Calculated properties

monoclinic ZrO2 (P21/c), Ge on Zr's site next to Hf on Zr's site, charge +1, spin 1/2, about C1 symmetry, nucleus: O with 1 Hf at 2.13 Å and 2 Zr at 2.21 to 2.22 Å, with the most spin
functional: r2SCAN on HSE06 geometries
¹⁷O quadrupole coupling constant: -10.8 MHz
local spin population from Voronoi analysis: 0.680 electrons

amorphous In-Zn oxide (In:Zn = 2:1), O atom (neighbours Zn at 1.94 Å (which has 4 O), Zn at 2.05 Å (4 O), In at 2.16 Å (6 O), In at 2.33 Å (6 O)), defect-free, quenched sample 1, 1 eV broadening, energy scale calibrated to ZnO's measured peak
functional: r2SCAN with half a core hole
remark: such values missed their lab check; a learned potential made the glass
O K-edge absorption threshold (taken at a cross-section of 0.25 Mb): 531.62 eV
normalized first moment of the O K-edge XAS spectrum over 528–548 eV: 538.30 eV
position of the 1st of 3 absorption peaks at the O K edge: 534.2 eV
energy of the 2nd of 3 peaks in the O K-edge XANES: 536.8 eV
hν at O K-edge XAS peak 3 of 3: 541.2 eV

corundum (aluminium oxide), zinc-hydrogen pair (Zn_Al–H_i), spin state with total moment 0 μB for defect charge 0 and 1 μB for defect charge -1, metastable form of the defect at charge -1
functional: DD-r2SCAN
remark: one charge is never the lowest (negative U); one vibration describes it poorly; such values missed their lab check
Huang–Rhys factor S for relaxation in charge state 0 from the geometry of charge state -1: 41
effective phonon frequency ħΩ for charge state 0 in the 0/-1 configuration coordinate diagram: 124 meV
effective phonon frequency ħΩ for charge state -1 in the 0/-1 configuration coordinate diagram: 61 meV
emission bandwidth at 0 K for hole capture by a center of charge -1: 0.68 eV

(2×1)-reconstructed Si(100) carrying one H on every dimer atom, etch step (*Si)2SiI2 + I(g) → (*Si)SiI3 + *Si• (I• breaking the Si-Si back bond; once the site has reacted with 1 HI), simulation cell with a 1.18 nm² cross-section parallel to the surface
functional: r2SCAN+rVV10
remark: its electronic state is in doubt; without the halogen atom's spin-orbit coupling
ΔZPE of reaction (separated reactants → product): 0.01 eV

beta-Ga2O3 (C2/m), Al on Ga's site next to Ca on Ga's site, charge 0, spin 1/2, on the Ga site with 6 O at a mean 2.00 Å and the Ga site with 6 O at a mean 2.00 Å, about C1 symmetry, nucleus: Al with 6 O at 1.88 to 1.96 Å, part of the defect, 1.96 Å from the atom with the most spin
functional: PBEsol on HSE06 geometries
aluminum-27 nuclear quadrupole coupling eQV_zz/h: 2.16 MHz
local spin population from Voronoi analysis: -0.004 electrons

VSi2 (P6222), free-standing 1.05 nm thick (0001) film, 5 atomic layers
functional: PBEsol on rescaled r2SCAN geometries
maximum atomic magnetic moment: 1.05 μB
minimum local magnetic moment (negative if antiparallel to the largest): -0.01 μB
Σμ_i over all atoms in the 15-atom cell: 2.39 μB

4H-carborundum, defect pair of carbon-site phosphorus and silicon-site vanadium, 4H polytype, charge +2, on the C site with 4 Si at 1.89 Å and the Si site with 4 C at 1.88 to 1.89 Å, atom: V with 4 C at 1.90 to 2.31 Å, 1 P at 2.34 Å and 3 Si at 2.62 to 2.63 Å, part of the defect
functional: DFT (r2SCAN)
net Bader charge on V in the ground state: 1.55 e

orthorhombic antipolar Hf0.5Zr0.5O2 (space group No. 61, Pbca) containing lutetium on 6.25% of its cation sites and charge-balancing oxygen vacancies on 1.56% of its O sites, on a (111) polar-phase template at -2% epitaxial strain, in its own energetically favored orientation, one Hf15Zr15Lu2O63 quasirandom configuration
functional: HSE06 on r2SCAN+rVV10 geometries
remark: not checked against measurements
relative energy with respect to the ferroelectric Pca2_1 film: -8.9 meV per formula unit

Mg monomer at an A step (square microfacet) on Ir(111)
functional: DFT (PBEsol)
remark: the same calculation in r2SCAN+rVV10 missed its lab check on metal adatoms
adatom adsorption energy at the lower step edge, referenced to the isolated atom (negative if bound): -3.956 eV

α-arsenic(III) selenide, arsenic-site rhodium (Rh_As), 4e site, 3-fold Se coordination, ⟨d⟩ = 2.42 Å
functional: r2SCAN+rVV10 with HSE06 band edges
remark: a further charge may be stable
most positive thermodynamically stable charge state: 1 e

8-formula-unit SrZrO3 perovskite supercell with 2 Sn substituted for Zr, single SQS, relaxed to zero stress
functional: DFT (PBEsol)
remark: not checked against measurements
E_form from 0.75 perovskite-type SrZrO3 and 0.25 perovskite-type SrSnO3: -29.4 meV per formula unit

gaseous TiF4(OMe2), name: (dimethyl ether)tetrafluorotitanium
functional: binary-encounter-Bethe (BEB) theory on G0W0 levels//ωB97X-D3(BJ)
remark: not checked against measurements
peak value of the total electron ionisation cross-section Q_ion: 15.2 Å²
E(σ_max) for electron-impact ionization: 102 eV

HfZrO4 (hafnium zirconate) (Pc, #7), aluminum-gallium pair (Al_Zr–Ga_Hf), polar orthorhombic phase, Hf and Zr in alternate (001) planes, charge -1, spin 1/2, about C1 symmetry, nucleus: O with 1 Zr at 2.02 Å and 2 Hf at 2.02 to 2.11 Å, 2.82 Å from the atom with the most spin
functional: PBEsol on HSE06 geometries
remark: this charge is never the stable one
¹⁷O Fermi contact term: -1.49 MHz
¹⁷O anisotropic hfi parameter (A∥ − a)/2: -3.60 MHz
¹⁷O quadrupole coupling constant: -0.97 MHz
local spin population from Voronoi analysis: 0.021 electrons

bare Mo(110) surface, band of the rock of CH3 bonded to Ga (the higher in wavenumber of 2 such; one mode per cell) at the reacting site after the step GaMe3 → GaMe2* + Me*, cell covering 1.1 square nanometres
functional: DFT (PBEsol)
remark: not checked against measurements; the product may have lower forms
infrared intensity I_⊥ (per cell, field perpendicular to the surface plane): 12 km/mol

rearranged F-bearing amorphous SiO2 surface at an adsorbed HF coverage of 4.1 nm⁻², simulation cell with a 1.45 nm² cross-section parallel to the surface
functional: r2SCAN+rVV10
remark: a rebuilt layer, which a real surface needn't reach; from a provisional projection; one patch of a glass that a learned potential made
average ICOHP per intact O–Si backbond prior to modification, for raised surface O coordinated to 1 added H: -9.21 eV
mean post-modification ICOHP of the unbroken back bonds to silicon for a lifted surface oxygen atom bonded to 1 of the added hydrogen atoms: -9.20 eV

wurtzite gallium mononitride, aluminum-manganese pair (Al_Ga–Mn_Ga), charge -1, spin 5/2, about C1 symmetry, nucleus: Ga with 4 N at 1.91 to 1.96 Å, 3.19 Å from the atom with the most spin
functional: DD-PBE0 on HSE06 geometries
remark: the isotropic part lacks core polarization
gallium-69 contact hyperfine constant: 9.30 MHz
axial hyperfine coupling constant b of ⁶⁹Ga (with A∥ = a + 2b): 0.61 MHz

dissociation of adsorbed Ru(CH2CHCHCH2)(CO)3 to adsorbed Ru(CH2CHCHCH2)(CO)2 and CO on the Ru(0001) surface with NH preadsorbed at a coverage of 7.5 nm⁻², 1.59 nm² of surface per periodic cell
functional: rev-vdW-DF2
remark: the layer has a lower arrangement that the search missed
Ru-O separation at the saddle point for the dissociating bond: 2.72 Å
magnitude of the imaginary vibrational wavenumber at the saddle point, slab kept rigid: 121 cm-1
net charge on the adsorbate at the saddle point (Bader partitioning): -1.08 e
ZPE correction to E_a,fwd: -0.01 eV

atomic zirconium adsorbed on ZrAl3(110) (D0_23 structure, Al termination), 1.47 nm² of surface per periodic cell
functional: optB88-vdW//rev-vdW-DF2
remark: not checked against measurements; lies above a mixture of thinner and denser layers in rev-vdW-DF2
average formation energy per adsorbed species at 2.7 per square nanometre, referred to solid zirconium: 0.41 eV
average formation energy per adsorbed species at 4.1 per square nanometre, referred to solid zirconium: 0.30 eV
average formation energy per adsorbed species at 5.4 per square nanometre, referred to solid zirconium: 0.27 eV
average formation energy per adsorbed species at 6.8 per square nanometre, referred to solid zirconium: 0.25 eV
average formation energy per adsorbed species at 8.2 per square nanometre, referred to solid zirconium: 0.17 eV

interstitial H in amorphous In2O3 (in cells of 150 atoms), charge +1 (hydroxyl), O–In bond lengths 2.20, 2.24 and 2.33 Å, H to next O 2.14 Å
functional: DFT (r2SCAN)
remark: a learned potential made the glass; this method's wavenumbers just missed their lab check
harmonic O–H stretch wavenumber: 3506 cm-1
r(O–H): 0.979 Å
Bader charge on H: 0.60 e

interstitial O near the interfaces of ZrO2 over SiO2 on Si(001), 1.5 Å into the amorphous SiO2 from interface 3, the second interface of SiO2 with ZrO2, bonded to 1 O + 1 Si at charge 0, bonded to 2 Si at charge -2
functional: HISS
remark: one site in one model; shallow levels aren't counted
thermodynamically stable charge state across the entire band gap of Si: -2 e

thermal ALD of nickel films on Ni(111) from Ni(CO)4, with CH3CH2OH as the second reactant, doses: 10 Pa for 2 s then 100 Pa for 10 s, with 5 s purges
functional: a mean-field microkinetic model on rev-vdW-DF2 (worse than guessing on published processes)
remark: this model missed its lab check; may miss an oxide, with no Hubbard U; the model has no sink for the precursor's carbon, so any that stays limits growth; unlimited, CVD-like growth from an endless supply of gas, with solid C favoured
net Ni deposition per ALD cycle at 100 °C: 3.4 atoms/nm²
net Ni deposition per ALD cycle at 200 °C: 2200 atoms/nm²
net Ni deposition per ALD cycle at 300 °C: 85000 atoms/nm²
net Ni deposition per ALD cycle at 400 °C: 160000 atoms/nm²

amorphous InGaZnO_x (In/Ga/Zn molar ratio 2/1/1), H atom (neighbours Zn at 1.68 Å (which has 3 O), Zn at 1.77 Å (3 O), In at 2.44 Å (4 O); nearest O at 2.59 and 2.69 Å) at an O vacancy with one H 2.0 Å away (charge 0; as H on metal; the missing O was bonded to 1 In, 1 Ga and 1 Zn; the metals nearest to the vacant site are Ga at 1.7 Å, In at 2.3 Å, Zn at 2.6 Å, Zn at 2.9 Å and Ga at 3.4 Å)
functional: HSE06 on r2SCAN geometries
remark: not checked against measurements; a learned potential made the glass; this form is never the stable one in HSE06
¹H isotropic hyperfine coupling constant: 79.2 MHz
principal value of A(¹H) with the smallest magnitude: 75.3 MHz
¹H A-tensor principal value (middle by absolute value): 76.6 MHz
principal hyperfine parameter A_ii of ¹H (largest in magnitude): 85.7 MHz

SiH2C(CH3)(NCH3)2* dissociation to SiHC(CH3)(NCH3)2* and H* on NiSi(010) with mixed Ni/Si termination (indexed with b < a < c)
functional: optB88-vdW//rev-vdW-DF2
remark: the same calculation in rev-vdW-DF2 missed its lab check
barrier height from the adsorbed reactant to the transition state: 0.48 eV

reduced-density amorphous InGaZnO4 (ρ = 5.24 g cm⁻³), O atom (of a hydroxyl; neighbours Zn at 1.91 Å (which has 3 O), Zn at 1.95 Å (4 O); H at 0.968 Å; 0.97 Å from the defect) at interstitial H (charge +1; as a hydroxyl; nearest metals Zn at 2.5 Å, Zn at 2.6 Å, Ga at 3.3 Å, Zn at 3.4 Å and In at 3.4 Å)
functional: DFT (r2SCAN)
remark: such values missed their lab check; a learned potential made the glass; includes a lasting rearrangement of the glass; the sign means little, as η is near 1
¹⁷O QCC (C_Q): -6.67 MHz
quadrupole asymmetry parameter η: 0.97